First-principles data

formula; symmetry; system; theory; remark; substitution energy E_sub [eV]
Ir3 Ta1; R-3m; Nb atom occupying a Ta lattice site (site 1 of 2), 1 in 12; DFT (LDA); doubtful: it includes the strain energy of another functional's geometry; 0.3
zinc silicate (Zn2SiO4); I-42d; Ca atom occupying a Zn lattice site, 1 in 8; PET-OMAD-S (machine-learned potential); -; -3.2
As1 Cd1 P1 Sn1; I212121; Se atom occupying an As lattice site, 1 in 8; r2SCAN+SOC; doubtful: it includes the strain energy of another functional's geometry; 0.1
manganese(II) nitride (Mn3N2); I4/mmm; Ag atom occupying a Mn lattice site (5-fold site), 1 in 24; DFT-r2SCAN; doubtful; 3.0
stannite Cu2ZnSiTe4; I-42m; Co atom occupying a Zn lattice site, 1 in 4; MACE-MPA-0 (machine-learned potential); -; 1.3
Ge4 Ni2 Ti1 Zr1; P4mm; Bi atom occupying a Ge lattice site (site 1 of 3), 1 in 16; PET-OMAD-S (machine-learned potential); -; 1.5
ZrTiGe2O8; P2; Pd substituting for Ge (site 1 of 2), 1 in 4; PET-OMat-S (machine-learned potential); -; 4.0
Ge2 Sb4 Se3 Te5; Cm; I atom occupying a Se lattice site (next to 3 Sb), 1 in 9; DFT-HSE06; doubtful: it includes the strain energy of another functional's geometry; 0.5
Ge1 Se10 Sn4; P-3m1; vanadium atom occupying a Sn lattice site (site 2 of 2), 1 in 12; HSE06+D3(BJ); doubtful: it includes the strain energy of another functional's geometry; -0.1
Au2 Bi3 Cu4 Sn3; P3m1; Zn atom occupying an Au lattice site (next to 6 Bi and 2 Cu), 1 in 6; r2SCAN+SOC; doubtful: it includes the strain energy of another functional's geometry; 0.2
Y2Au3Ga4Al; C222; Hf substituting for Y, 1 in 6; MS1; doubtful: it includes the strain energy of another functional's geometry; 2.0
Nb2 Sb1 Ti1; P42/mmc; Sn atom occupying a Sb lattice site, 1 in 8; DFT-PBEsol; -; 0.4
Na1 P2 S6 Sc1; Fdd2; Zr atom occupying a Sc lattice site, 1 in 4; MACE-MPA-0 (machine-learned potential); -; 0.5
Ge3 Si3 Ti10; Amm2; Sb atom occupying a Si lattice site (site 2 of 2), 1 in 6; DFT (LDA); doubtful: it includes the strain energy of another functional's geometry; 0.8
Cr3Si-type Mo3Sn; -; Au atom occupying a Mo lattice site, 1 in 24; vdW-DF2; -; 1.6
Al12 Mn1; Im-3; Nb atom occupying a Mn lattice site, 1 in 4; DFT-HSE06; -; -1.9
Nb5S4; I4/m; Cl substituting for S, 1 in 12; DFT-HSE06; -; 1.6
Ir1 O6 W1; Fm-3m; Nb atom occupying a W lattice site, 1 in 4; DFT-PBEsol; -; -0.6
Cu1 Pt7; Fm-3m; Sn atom occupying a Cu lattice site, 1 in 4; rev-vdW-DF2; doubtful: it includes the strain energy of another functional's geometry; -0.3
Hg3 Se4 Tl2; C2/c; P atom occupying a Se lattice site (site 1 of 2), 1 in 16; DFT-PBEsol; -; 1.5
Hf1 Pd1 Te4; P-3m1; I atom occupying a Te lattice site (next to 3 Pd), 1 in 16; r2SCAN+SOC; doubtful: it includes the strain energy of another functional's geometry; 0.1
copper germanium sulfide (Cu2GeS3); Imm2; Zn atom occupying a Cu lattice site, 1 in 10; DFT-HSE06; -; -0.2
BeCdGe2P4; I-4; Ag substituting for Cd, 1 in 5; MACE-MPA-0 (machine-learned potential); -; 0.3
tetragonal yttrium disilicide; -; Al atom occupying a Si lattice site, 1 in 20; DFT-HSE06; -; -0.3